Computed values

Nb2VRu6Zn3 (Immm) by r²SCAN+SOC → calculated energy band gap 0.00 eV
CoFe6NiPt2 (P4mm) by DFT-PBEsol → density of electronic states g(E) within roughly 0.4 eV on either side of the Fermi level 0.912 states/eV per atom, spin polarization near EF -37.90 %, largest atomic spin magnetic moment 2.953 Bohr magnetons
rutile (O2Ti) by DFT-PBEsol → incompressibility 228 GPa; vs experimental value: bulk modulus = 222 GPa (rutile, isothermal, K' fixed at 4, high-pressure compression)
AgAl7La2 (P-4m2), tin-for-aluminum substitution (site 2 of 5), 1 in every 28 substituted by r²SCAN+D3(BJ)-ATM+SOC (remark: doubtful: it includes the strain energy of another functional's geometry) → substitution energy E_sub 0.51 eV
CsMnTe2 (P-1), magnesium-for-manganese substitution, 1 in every 8 substituted by DFT-PBEsol → substitution energy E_sub -0.73 eV
Ga3InP2Sb2 (R3m), neutral antimony vacancy defect (next to 1 Ga and 3 In), supercell of 32 atoms by DFT (r2SCAN) → average nearest-neighbor outward relaxation at the defect site -0.305 Å, maximum atomic displacement in the host lattice 0.548 Å
Cu2InLaO4 (P-3m1), neutral oxygen vacancy defect (site 2 of 2), supercell of 32 atoms by HSEsol → calculated widest gap in the density of states around EF 1.647 eV, calculated HOMO-LUMO gap 1.647 eV
cubic CaGeO3 perovskite (Pm-3m) by hybrid DFT (HSE06) → a 3.731 Å, mass per unit volume 5.139 g cm⁻³, mean nearest-neighbour (NN) spacing 2.020 Å, average distance from Ge to its 6 nearest neighbors 1.865 Å; vs experimental value: CaGeO3 (perovskite, Pnma): density = 5.17 g/cm³
NiTe (R3m), selenium-for-tellurium substitution, 1 in every 15 substituted by mBEEF → density of electronic states g(E) within roughly 0.4 eV on either side of the Fermi level 0.521 states/eV per atom
In4S3Se3 (Pm), sheet, 2 layers by r²SCAN+D3(BJ) → cleavage energy 0.40 J m⁻²
C7Hf4Nb2Ti (Imm2), nitrogen-for-carbon substitution (site 3 of 7), 1 in every 14 substituted by TM → density of electronic states g(E) within roughly 0.4 eV on either side of the Fermi level 0.250 states/eV per atom
(100)-oriented CaMnOS surface (Cmc21), film 3.7 angstroms in thickness by r²SCAN+rVV10 (remark: not the ground state) → largest atomic spin magnetic moment 3.985 Bohr magnetons
AsTe3Y4 (Cmmm) by r²SCAN+SOC → density of electronic states g(E) within roughly 0.4 eV on either side of the Fermi level 0.434 states/eV per atom
GeNi6Te2 (I4mm) by DFT (r2SCAN) → volume per atom 14.4 Å³ per atom
SnGe7Se3Te5 (Pm), neutral Ge-on-Se antisite (site 1 of 3), 32-atom cell, from the pure elements by rSCAN (remark: doubtful: it includes the strain energy of another functional's geometry) → E_form 1.77 eV
calcium titanate-type Al2MgO4, ruthenium-for-aluminum substitution, 1 in every 12 substituted by DFT-PBEsol → calculated HOMO-LUMO gap 0.028 eV
Al3In2N8Sc3 (R3m), cadmium-for-indium substitution (site 2 of 2), 25% Cd doping by optB86b-vdW (remark: doubtful) → total spin magnetic moment of the cell 0.433 Bohr magnetons, largest atomic spin magnetic moment 0.256 Bohr magnetons
Ti3AuH3 (Pm-3n), Bi substituting for Ti, 1 in 12 by WC → density of electronic states g(E) within roughly 0.4 eV on either side of the Fermi level 0.610 states/eV per atom
(010)-oriented As3Ga2In2Sb surface (Cm), film 6.3 angstroms in thickness by SevenNet-l3i5 (machine-learned potential) → surface energy σ 0.39 J m⁻²
Cu2Se2SiTe2Zn (C2) by r²SCAN+rVV10 (remark: doubtful: it includes the strain energy of another functional's geometry) → heat of formation -0.32 eV per atom
alpha-PbO2-type SnO2 (Pbcn), Ag substituting for Sn, 1 in 8 by hybrid DFT (HSE06) → a 4.701 Å, unit cell dimension b 5.699 Å, c lattice constant 5.271 Å, average bond length at the dopant site (6 nearest neighbors) 2.068 Å, change in average atomic volume -0.267 %
(10-11)-oriented Ge6Ni6Y surface (P6/mmm), film 11.5 angstroms in thickness by r²SCAN+rVV10 → density of electronic states g(E) within roughly 0.2 eV on either side of the Fermi level 0.616 states/eV per atom
Ir7V (Fm-3m), neutral antisite vanadium on the iridium sublattice (next to 10 Ir and 2 V), 32-atom supercell, Ir-rich conditions by hybrid DFT (HSE06) (remark: doubtful: it includes the strain energy of another functional's geometry) → E_form 1.31 eV
Ca6Ir6Al2Ga (Immm) by PET-OMat-S (machine-learned potential) → volume per atom 20.8 Å³ per atom